DFT results

Within r2SCAN+rVV10, the (100) surface of BeCN2 (space group I-4m2, #119) (5.9 Å thick film) is found to have a computed smallest direct gap of 4.868 eV.
Within HSE06+D3, RhPoBr (space group C2/m, #12) is found to have a volume of 25.6 Å³ per atom.
NiAgCu2Al6 (space group P3m1) was studied in LDA, where its density of states within about 0.4 eV of the Fermi level equals 0.270 states/eV per atom.
Within HISS, the (10-10) surface of ScAl2 (space group P6_3/mmc, #194) (13.8 Å thick film) (remark: doubtful: it includes the strain energy of another functional's geometry) is found to have a surface energy of 1.44 J/m².
Within r2SCAN, the (100) surface of RuIr4 (space group I4/m, #87) (12.1 Å thick film) is found to have a mean distance to the nearest neighbour of 2.642 Å, a distance between the film's outermost nuclei of 11.18 Å and a shortest distance between two atoms of 2.597 Å.
Within r2SCAN+rVV10, Sb substituting for Se in Mg2ZnSSe2 (space group Cmc21) (1 in 16) is found to have a net spin moment of the cell of 1 μB and a largest spin moment on one atom of 0.297 μB.
Within MACE-MPA-0 (machine-learned potential), Zr3NiLiCuAl3 (space group P-62c, #190) is found to have a shear modulus (Hill average) of 50.46 GPa, a Young's modulus (Hill average) of 131.2 GPa, a highest zone-centre vibration of the computed cell of 424.7 cm⁻¹, an energy of mixing from Zr3NiCu2Al3 and Zr3NiLi2Al3 in the P-62m structure of 5.230 meV/atom, a Poisson's ratio (Hill average) of 0.300 and a longitudinal speed of sound in a polycrystal of 5.725 km/s.
A F substitutional on O (FO) in RaBiO2I (space group C2/c, #15) (on 1 of 12 sublattice sites) was studied in HSE06, where its substitution energy equals -0.27 eV.
Zn3BiI3 (space group Pm, #6) was studied in LDA (remark: doubtful: it includes the strain energy of another functional's geometry), where its formation energy equals -0.46 eV per atom.
MgLu2Ni9 (space group R3m) was studied in SevenNet-0 (machine-learned potential), where its volume equals 13.5 Å³ per atom.
The (10-10) surface of WNi2 (space group P6/mmm) (10.5 Å film) was studied in MEAM (force field), where its surface energy equals 7.73 J/m².
HfPt2S6 (space group R-3) was studied in optB88-vdW, where its computed band gap equals 1.34 eV.
Mg3La3PdAu2 (space group P31m, #157) was studied in HISS, where its density of states within about 0.4 eV of the Fermi level equals 0.689 states/eV per atom.
A Sc substitutional on Nb (ScNb) (3-fold site) in Nb3GaC2 (space group P6_3/mmc, #194) (on 1 of 24 sublattice sites) was studied in optB88-vdW (remark: doubtful: it includes the strain energy of another functional's geometry), where its substitution energy equals -0.68 eV.
Within HSE06, a neutral C vacancy (next to 6 Nb) in TiNbCSn (space group P-3m1) (32-atom cell) is found to have a density of states within about 0.4 eV of the Fermi level of 0.375 states/eV per atom.
Within HISS, the (100) surface of lithium thioindate (space group Pna2_1, #33) (6.9 Å thick film) is found to have an electron affinity of 3.69 eV.
Within OFR2, Ti2RuZn (space group P4/mmm, #123) is found to have a density of states within about 0.4 eV of the Fermi level of 0.546 states/eV per atom.
Within HSE06, the (010) surface of BeZnS2 (space group Pmn2_1, #31) (21.7 Å thick film) is found to have a surface energy of 0.53 J/m².
Within mTASK, a Bi substitutional on Hf (BiHf) (site 1 of 3) in Hf3SnO8 (space group P2, #3) (on 1 of 6 sublattice sites) is found to have a net spin moment of the cell of 1 μB and a largest spin moment on one atom of 0.199 μB.
ordered CoAl0.5Ga1.5 (space group Pn-3m, #224) was studied in PBEsol+DMFT, where its largest lasting moment of a d shell in the paramagnet equals 0.155 μB, its largest instantaneous moment of a d shell equals 1.340 μB and its mass enhancement of the quasiparticles equals 1.296.
The (001) surface of CaMgS2 (space group Cmcm) (16.4 Å film) was studied in WC (remark: doubtful: it includes the strain energy of another functional's geometry), where its surface energy equals 0.36 J/m².
Within HSE06, a Sb substitutional on Si (SbSi) in Zn2GeSi2O8 (space group C2/m, #12) (10% Sb-doped) is found to have a computed widest gap near the Fermi level of 2.141 eV, a computed gap between filled and empty levels of 1.519 eV, a net spin moment of the cell of 1 μB and a largest spin moment on one atom of 0.221 μB.
Within PET-OMAD-S (machine-learned potential), a neutral Bi self-interstitial (Bi(i)) in Ge2BiGaTe5 (space group R3m, #160) (36-atom supercell, elemental reference states) (remark: doubtful: it includes the strain energy of another functional's geometry) is found to have a formation energy of -0.25 eV.
The (100) surface of ScRhPtIn (space group I-4m2, #119) (12.8 Å thick film) was studied in mBEEF (remark: doubtful: it includes the strain energy of another functional's geometry), where its surface energy equals 1.51 J/m².